Compound & Symmetry & Theory & Remark & Highest zone-center phonon [cm⁻¹] \\
\hline
BaSrCo$_{2}$O$_{6}$ & P$\bar{6}$m2 & r2SCAN+U & has imaginary modes; without LO-TO splitting & 668 \\